Calculated properties

* zircon-type DyVO$_{4}$: DFT (PBE) ρ$_{calc}$ 5.65 g cm⁻³, E$_{hull}$ (compound itself excluded from the hull) -200 meV atom⁻¹